First-principles data

4H-silicon carbide, titanium-gallium pair (Ti$_{\mathrm{Si}}$–Ga$_{\mathrm{Si}}$), 4H polytype, charge 0, spin 1/2, on the hexagonal site of Si and the quasi-cubic site of Si, about Cs symmetry, nucleus: C with 4 Si at 1.89 to 1.90 Å, 3.0 Å from the atom with the most spin, mean of 2 alike
functional: HSE06
remark: probably depends on the cell's size
¹³C hyperfine tensor eigenvalue with the smallest absolute value: -1.67 MHz
principal ¹³C hyperfine coupling constant of intermediate magnitude: -1.78 MHz
¹³C hyperfine tensor eigenvalue with the largest absolute value: 26.6 MHz
core-polarization contribution to the ¹³C isotropic hyperfine coupling constant: -10.9 MHz